zinc blende AlN with B on 16.7% of the cation sites, stress-free, one quasi-random Al40B8N48 cell by r²SCAN+rVV10 (remark: not checked against measurements) => energy relative to the wurtzite-type (B4) structure 67.5 meV per formula unit